DFT results

Tl2FeRhO6 (R3) | HSE | sizes of the largest moments within atomic spheres (Fe): 4.02 μB
KTl2UI6 (R3) | HSE | sizes of the largest moments within atomic spheres (U): 2.86 μB